{"formula": "LaIrSiN", "sg": "P4/nmm", "xc": "HSE06 hybrid DFT", "E_form [eV/atom]": -1.4}
{"formula": "MgLi4P2", "sg": "P42/mnm", "xc": "DFT (PBEsol)", "electron band mass [m0]": 0.54}
{"formula": "SrCo2As2", "sg": "I4/mmm", "xc": "DFT (PBEsol)", "near-Fermi-level density of states (DOS, window half-width ≈ 0.2 eV) [states/eV per atom]": 0.712, "electron spin polarization in an energy window around E_F [%]": 29.71, "maximum spin magnetic moment on a single atom [Bohr magnetons]": 0.435}
{"formula": "Zr3InN", "sg": "Pm-3m", "xc": "r2SCAN meta-GGA", "E_form [eV/atom]": -1.0}
{"formula": "Au2BrI", "sg": "P-421m", "case": "+0.5% uniaxial strain along [110]", "xc": "r2SCAN+D3(BJ)", "elastic strain energy [meV/atom]": 0.041, "applied uniaxial stress (σ > 0 for tension) [GPa]": 0.087}
{"formula": "Ta3NbMo2C6", "sg": "P3m1", "xc": "DFT (PBEsol)", "elastic modulus C33 [GPa]": 563.2, "elastic modulus C44 [GPa]": 262.8, "Poisson's ratio (Voigt–Reuss–Hill average)": 0.244, "speed of sound (longitudinal, polycrystalline) [km s⁻¹]": 7.333, "transverse wave speed c_T in a polycrystalline solid [km s⁻¹]": 4.265, "Debye temperature from elastic constants [K]": 639.5}
{"formula": "Zr3Ge2Sn", "sg": "P3m1", "xc": "r2SCAN meta-GGA", "near-Fermi-level density of states (DOS, window half-width ≈ 0.4 eV) [states/eV per atom]": 0.626}
{"formula": "Lu2SiSe", "sg": "R-3m", "xc": "PET-OMAD-S (machine-learned potential)", "E_form [eV/atom]": -1.1}
{"formula": "TaNi3Al2", "sg": "P4/mmm", "case": "cell parameters taken from TaIr3Al2", "xc": "r2SCAN meta-GGA", "average distance from each atom to its closest neighbor [Å]": 2.619, "average distance from the Ni site to the atoms in its nearest-neighbour shell [Å]": 2.781}
{"formula": "SrPbO3", "sg": "R-3", "xc": "SevenNet-0 (machine-learned potential)", "G_VRH [GPa]": 35.20, "E_VRH [GPa]": 93.87, "elastic modulus C11 [GPa]": 157.5, "elastic modulus C12 [GPa]": 87.16, "elastic modulus C13 [GPa]": 61.17, "elastic modulus C33 [GPa]": 124.9}
{"formula": "HfS3", "sg": "P21/m", "experimental value": "optical gap = 2.8 eV (ZrSe3 type, optical absorption)", "xc": "r2SCAN+rVV10", "calculated E_g [eV]": 1.4}
{"formula": "Sr2RuH6", "sg": "Fm-3m", "case": "(001) in-plane biaxial strain of +3%, no out-of-plane cell relaxation", "xc": "r2SCAN meta-GGA", "average distance from each atom to its closest neighbor [Å]": 1.946, "distance from ruthenium to the closest atom in its first coordination shell [Å]": 1.720, "longest center-to-vertex distance in the Ru coordination polyhedron [Å]": 1.722}